Y2ON (R-3m) | DFT-r2SCAN | G-modulus: 111 GPa | elastic modulus: 272 GPa
Nd3TlC (Pm-3m) | DFT-r2SCAN | G-modulus: 50 GPa | elastic modulus: 120 GPa